Simulation summary

a free-standing (100) film of 6 cation layers cut from antipolar orthorhombic (Pbca) ZrO2, indexed on a 10.1 × 5.3 × 5.1 Å cell, with 1 HCl taken up on each face per 27 Å² cell by HSE06 on r2SCAN+rVV10 geometries (remark: not checked against measurements; sensitive to the arrangement of H; the k-mesh can miss a band edge) → ionisation energy I (mean of top and bottom faces) 8.46 eV, χ (mean of both faces) 3.67 eV, computed VBM–CBM gap (counting any surface states) 4.80 eV